Calculated properties

Formula	Symmetry	Method	Energy relative to the composition-weighted average of CdHg2Zn3Se6 and CdHg2Zn3Te6 in their Pmm2 forms [meV/atom]
monoclinic Cd2Hg4Zn6Te5Se7	C2	PBEsol	6.152